Computed values

LDA predicts that the Ti_Sc defect in Heusler ScPd2Sn (Fm-3m, No. 225) (site fraction 1/8) (remark: doubtful: it includes the strain energy of another functional's geometry) has an energy of substitution of 1.12 eV.

PBEsol gives the (010) surface of YWN3 (Ama2) (14.5 Å film) an E_vac − E_CBM of 3.37 eV.

GW (G₀W₀@r2SCAN) gives TeSe3O8 (Pm) a strong-absorption edge at α = 10 × 10⁴ cm⁻¹ of 5.536 eV, a reflectance (589 nm) of 11.82 %, a refractive index at 589 nm of 2.048, a k at 589 nm of 0.000, a refractive index at 193 nm of 2.730 and a k at 193 nm of 1.111.

HSE06 gives the neutral V_Se defect (site 6 of 6) in a sheet of PdCo2Ta4Se12 (38-atom supercell) a theoretical occupied-unoccupied gap of 0.037 eV.

WC predicts that HfZr2N3 (P2_1/m, No. 11) has a theoretical electronic band gap of 0.00 eV.

PBEsol gives the (001) face of LaRuIn4 (Pmma, No. 51) (7.4 Å thick film) a workfunction of 3.51 eV.

r2SCAN+D3(BJ) gives a sheet of Ti3Se2 (I4/mmm, No. 139) (1-layer slab) a density of states N(E) averaged over approximately E_F ± 0.2 eV of 0.412 states/eV per atom.

HSE06 gives the (010) face of InBiTe (Pnma, No. 62) (4.4 Å thick film) a theoretical electronic band gap of 0.00 eV.